First-principles data

According to r2SCAN on HSE06 geometries, Mg_B–C_N in hexagonal boron nitride (at the measured lattice, charge +1, spin 1/2, about Cs symmetry, nucleus: B with 3 N at 1.44 Å, 1.44 Å from the atom with the most spin, mean of 2 alike) (remark: in a test radical the isotropic part was over 25% off the all-electron value) has an isotropic ¹¹B hyperfine coupling a of -11.0 MHz and an axial ¹¹B hyperfine coupling b (A∥ = a + 2b) of 4.35 MHz.